CaGdIrPt [Amm2] | PBEsol | average volume per atom: 21.6 A^3/atom
TiTeSe2 [Pm] | HSE06+D3(BJ) | theoretical energy gap: 0.00 eV
AgFe4MnSe8 [#216] | r²SCAN (remark: not the ground state) | average volume per atom: 21.0 A^3/atom
GaIn6N6Sb [#160] | r²SCAN | average volume per atom: 17.4 A^3/atom
CsCuF6 [#148] | HSE06 | theoretical energy gap: 2.89 eV
BaNb2O6 (barium metaniobate) [#51], biaxially strained by +0.8% in the (010) plane | PET-MAD-S 1.6+D3(BJ) (machine-learned potential) | strain energy Es: 1.716 meV/atom | avg. in-plane stress (+ = tension): 2.438 GPa
AuPd2Sr4 [#166] | vdW-DF-C09 | density of electronic states g(E) within roughly 0.2 eV on either side of the Fermi level: 0.565 states/eV per atom
AsInK [#12], lattice fixed to that of RbInAs | PBEsol | arithmetic mean of the Voigt and Reuss shear moduli: 11.36 GPa | Hill Young's modulus EH: 28.15 GPa | isotropic Poisson ratio (VRH): 0.239 | polycrystalline longitudinal sound velocity: 2.914 km s⁻¹ | S-wave velocity of the polycrystalline material: 1.706 km s⁻¹
Co2PdPt [#156], lattice fixed to that of FeCo2Pd | HSEsol | net spin moment: 1.15 μB/atom
As2O8PbTi [#12] | HSE06 | formation enthalpy: -1.80 eV/atom
AsO6SbSr [#149], [1-100], [0001] shear strain component = +1.5% | PBEsol | threshold energy for strong absorption (10 per micrometer): 4.160 eV | R(589 nm): 11.19 % | 589 nm refractive index: 2.005 | imaginary part of the refractive index at 589 nm: 0.000 | 193 nm refractive index: 1.940 | imaginary part of the refractive index at 193 nm: 0.229
BeCu2Se4Sn [#42] | r²SCAN | calculated density: 5.503 g/cm^3 | average nearest-neighbour interatomic distance: 2.340 angstrom
Au3Y4Zn [#123], biaxially strained by -1% in the (001) plane | HSE06 | theoretical energy gap: 0.00 eV
Cr3C2 (chrome carbide) [#63] | r²SCAN | maximum first-shell bond length around chromium: 2.136 angstrom
AlBaO4Y [#74] | vdW-DF-C09 (remark: doubtful: it includes the strain energy of another functional's geometry) | formation enthalpy: -3.29 eV/atom
Sc2SbSe [Pmmn] | HSE06 | formation enthalpy: -1.45 eV/atom
ScCoZn [Imma], -2% biaxial strain in the (100) plane | r²SCAN | average volume per atom: 14.3 A^3/atom
Ga4TaNb3O16 [C2], -3.6% uniaxial strain along [001] | HSE06 | average volume per atom: 10.4 A^3/atom
Nb2Co3Cu [R-3m], +2% biaxial strain in the (10-10) plane | r²SCAN | c: 11.69 angstrom | calculated density: 9.078 g/cm^3 | average nearest-neighbour interatomic distance: 2.510 angstrom | minimum first-shell coordination distance d_min of Nb: 2.763 angstrom | maximum first-shell bond length around niobium: 2.954 angstrom | lattice strain perpendicular to the (10-10) planes: -1.417 %
I6In2RbY [#146] | vdW-DF-cx (remark: doubtful) | conduction-band effective mass: 1.86 m_e
PdTe (palladium monotelluride) [#225], biaxially strained by +0.5% in the (001) plane | PET-OMat-S (machine-learned potential) | strain energy Es: 0.765 meV/atom | avg. in-plane stress (+ = tension): 1.069 GPa
MnS4Y2 [#36], antiferromagnetic order between adjacent (001) planes | PBEsol | average volume per atom: 20.5 A^3/atom
Cu2GaPt2 [#166] | r²SCAN+rVV10 | density of electronic states g(E) within roughly 0.2 eV on either side of the Fermi level: 0.524 states/eV per atom
ordered Cd0.75Hg0.25S [#38], biaxially strained by +1.5% in the (010) plane | r²SCAN | average volume per atom: 27.2 A^3/atom
CoCuScSn [#216] | r²SCAN | theoretical energy gap: 0.00 eV
Ni4Al [I4/m] | PET-OMat-S (machine-learned potential) | arithmetic mean of the Voigt and Reuss shear moduli: 79.40 GPa | Hill Young's modulus EH: 208.7 GPa | c11: 272.4 GPa | c12: 133.6 GPa | c13: 154.9 GPa | c33: 251.1 GPa
LuYTl6 [P4/mmm] | PET-OMAD-S (machine-learned potential) | bulk elastic modulus: 51 GPa
C12H16CdN2Te8 [#12] | rVV10 | formation enthalpy: 0.19 eV/atom
CH8AsN3O4 [#14], external pressure of 4 GPa | HSE06+D3 | theoretical minimum direct band gap: 5.780 eV
Br5Cs2IMo [#107] | OFR2 | theoretical energy gap: 0.00 eV
ZnGaNO [Pca21], +3% uniaxial strain along [100] | HSE06 | theoretical energy gap: 2.57 eV
GeK2PbS4Sn [#8], lattice fixed to that of K2PbSnGeSe4 | r²SCAN | threshold energy for strong absorption (10 per micrometer): 1.694 eV | R(589 nm): 26.03 % | 589 nm refractive index: 2.862 | imaginary part of the refractive index at 589 nm: 0.750 | 193 nm refractive index: 1.223 | imaginary part of the refractive index at 193 nm: 1.733